Computed values

Hf3Ti2Ta7Au3 in Cmmm / GGA-PBEsol / density 15.35 g/cm³ / energy above competing phases 72 meV/atom / states at Fermi level 1.14 per eV per atom
BaSrSn in Pnma / GGA-PBEsol / density 4.80 g/cm³ / energy above competing phases -15 meV/atom / states at Fermi level 0.01 per eV per atom
BaCu2Si in P6_3/mmc / r²SCAN / density 5.72 g/cm³ / energy above competing phases -23 meV/atom / cohesive energy 3.92 eV/atom / states at Fermi level 0.38 per eV per atom
Ti7Pd11In2 in I4/mmm / r²SCAN / density 9.07 g/cm³ / energy above competing phases 14 meV/atom / cohesive energy 4.73 eV/atom / states at Fermi level 0.76 per eV per atom